compound  space group  case  functional  energy of formation [eV/atom]  experiment
Bi1 Sb2 Te3  P-3m1, trigonal  -  r2SCAN+rVV10  -0.16  -
K2 N2 Si1  Ibam, orthorhombic  -  r²SCAN  -0.71  -
Ge1 Mo1 O4  Cmmm, orthorhombic  -  HSE06  -1.77  -
Cu4 Hf1 Te4  P-43m, cubic  -  r2SCAN+rVV10  -0.32  -
magnesium boron nitride  P63cm, hexagonal  spin-restricted  r²SCAN  -1.04  -
Li2MgSiTe4  I-42m  -  HSE06  -0.74  -
Ag2 Ba1 Te4 Tl1  I4mm, tetragonal  -  r2SCAN+rVV10  -0.66  -
Cu5Ge  R32  -  PBEsol  -0.03  -
Cd1 Ge1 Li1  P-6m2, hexagonal  -  r²SCAN  -0.22  -
Be1 S2 Zn1  R3m, rhombohedral  -  r²SCAN  -1.05  -
SrAg4Ge2  Cmmm  -  r²SCAN  -0.22  -
Hf3NiO  Cmcm  -  r²SCAN  -1.36  -
ordered Hf0.5Zr0.5N  R-3m, rhombohedral  -  r²SCAN  -1.94  -
Se5 Te1  C2, monoclinic  -  rev-vdW-DF2  -0.01  -
Ca2 La1 O6 Ta1  Pc, monoclinic  -  r2SCANh  -3.46  -
O26 Pb11 Ta5  C2/m, monoclinic  -  r²SCAN  -2.02  -
Sc1 Se3 Tl3  P21/m, monoclinic  -  r2SCAN+rVV10  -1.01  -
α-cadmium sulfate  Pmn21, orthorhombic  -  rev-vdW-DF2  -1.43  formation enthalpy -933.4 kJ/mol (single crystal, 298 K)
Nb2 O13 S4  Pc, monoclinic  -  r²SCAN  -1.71  -
L12 NbRu3  Pm-3m, cubic  -  r²SCAN  -0.15  -
ScCoSi  Pnma  -  r²SCAN  -0.79  -
scandium niobate  Cmmm, orthorhombic  -  r²SCAN  -3.30  -
O4 Te1 Zn1  P2/c, monoclinic  -  r²SCAN  -1.25  -
dibarium nitride  R-3m, rhombohedral  -  optB86b-vdW  -0.60  -